Simulation summary

Q: What does r2SCAN+rVV10//rev-vdW-DF2 give for the dissociation of adsorbed SiIN(CH3)2 into adsorbed SiN(CH3)2 and adsorbed I on the Si-terminated (021) surface of C49-TiSi2 (indexed with a < c < b) (remark: not checked against measurements)?
A: The reaction energy (each species adsorbed separately) is -0.68 eV.